DFT results

H-terminated Si(100)-(2×1) (one H per dimer atom), band of the antisymmetric C-H stretch of CH3 bonded to Si (6 modes per cell) at the reacting site after the step Si-H* + SiMe3(NMe2) → Si-SiMe3* + HNMe2, 1.2 nm² cell by GGA-PBEsol (remark: the product may have lower forms) => intensity-weighted mean harmonic frequency 3033 1/cm
(101) surface of α-cristobalite SiO2 with 4.9 Q³ silanols/nm², band of the bend of CH bonded to two C and Hf (mixed with the C-C stretch of CH bonded to two C and Hf; the 4th highest in wavenumber of 6 such; 2 modes per cell) at the reacting site after the step O-H* + HfCp(NMe2)3 → O-Hf(C5H5)(NMe2)2* + HNMe2, 1.6 nm² cell by rev-vdW-DF2 (remark: such values missed their lab check in r2SCAN+rVV10; the product may have lower forms) => intensity-weighted mean harmonic frequency 1009 1/cm